First-principles data

Q: What does r2SCAN meta-GGA give for ZnRhPt2 [Pmm2]?
A: The density is 16.01 g cm⁻³, the average nearest-neighbor distance ⟨d_NN⟩ is 2.686 Å, the a-axis length is 2.762 Å, the unit cell dimension b is 3.801 Å, the lattice constant c is 5.518 Å and the ⟨d_NN⟩ (Rh site, 12-fold coordination) is 2.726 Å.

Q: What does r2SCAN meta-GGA give for WSbO4 [Pnc2]?
A: The density is 6.725 g cm⁻³ and the lattice constant c is 5.493 Å.

Q: What does r2SCAN meta-GGA give for Ga4PAs2Bi [Amm2]?
A: The density is 5.722 g cm⁻³, the average nearest-neighbor distance ⟨d_NN⟩ is 2.447 Å, the a-axis length is 4.084 Å, the unit cell dimension b is 8.200 Å, the lattice constant c is 11.59 Å and the ⟨d_NN⟩ (Bi site, 4-fold coordination) is 2.628 Å.

Q: What does r2SCAN meta-GGA give for Sc3Zn2Cd [P4/mmm]?
A: The density is 5.348 g cm⁻³, the average nearest-neighbor distance ⟨d_NN⟩ is 2.913 Å, the a-axis length is 3.357 Å, the lattice constant c is 10.42 Å and the ⟨d_NN⟩ (Cd site, 14-fold coordination) is 3.218 Å.

Task: estimate the r2SCAN meta-GGA result for AgRbH2I4 [I222].
Answer: density 4.183 g cm⁻³, average nearest-neighbor distance ⟨d_NN⟩ 2.273 Å, a-axis length 6.755 Å, unit cell dimension b 8.821 Å, lattice constant c 9.368 Å and average first-shell bond length around the I site 1.924 Å

Q: What does DFT (PBEsol) give for SnGa2Mn6Si3 [Cmmm]?
A: The density is 7.514 g cm⁻³, the average nearest-neighbor distance ⟨d_NN⟩ is 2.459 Å, the a-axis length is 3.838 Å, the unit cell dimension b is 11.60 Å, the lattice constant c is 6.670 Å and the mean Ga–neighbor distance (12 nearest neighbors) is 2.689 Å.

Task: estimate the r2SCAN meta-GGA result for HfZrB2 [Amm2].
Answer: density 9.134 g cm⁻³, average nearest-neighbor distance ⟨d_NN⟩ 2.217 Å, a-axis length 3.238 Å, unit cell dimension b 3.535 Å, lattice constant c 9.256 Å and ⟨d_NN⟩ (B site, 9-fold coordination) 2.424 Å

Task: estimate the DFT (PBEsol) result for In3Rh5PdGd3 [Imm2].
Answer: density 11.04 g cm⁻³, average nearest-neighbor distance ⟨d_NN⟩ 2.842 Å, a-axis length 4.697 Å, unit cell dimension b 14.10 Å, lattice constant c 6.528 Å and mean Pd–neighbor distance (8 nearest neighbors) 2.875 Å

Q: What does r2SCAN meta-GGA give for V3Pd6ZnCd2 [Cmmm] (remark: doubtful: the cells may be in different spin or electronic states, so their differences needn't come from the stated change)?
A: The density is 9.844 g cm⁻³, the average nearest-neighbor distance ⟨d_NN⟩ is 2.707 Å, the a-axis length is 4.009 Å, the unit cell dimension b is 12.06 Å, the lattice constant c is 7.544 Å and the mean Zn–neighbor distance (12 nearest neighbors) is 2.814 Å.

Task: estimate the HSE06 hybrid DFT result for HgPb4SSe4 [R3m].
Answer: density 6.292 g cm⁻³, average nearest-neighbor distance ⟨d_NN⟩ 2.799 Å, a-axis length 4.305 Å, lattice constant c 67.94 Å and ⟨d_NN⟩ (Pb site, 4-fold coordination) 2.974 Å

Q: What does r2SCAN meta-GGA give for Zn2SrBaSiGe [P3m1]?
A: The density is 4.924 g cm⁻³, the average nearest-neighbor distance ⟨d_NN⟩ is 2.813 Å, the a-axis length is 4.344 Å, the lattice constant c is 9.421 Å and the ⟨d_NN⟩ (Ge site, 3-fold coordination) is 2.508 Å.

Task: estimate the r2SCAN meta-GGA result for ZnCd3Zr4Bi4 [I4mm].
Answer: density 8.990 g cm⁻³, average nearest-neighbor distance ⟨d_NN⟩ 2.981 Å, a-axis length 6.375 Å, lattice constant c 14.57 Å and ⟨d_NN⟩ (Cd site, 9-fold coordination) 3.129 Å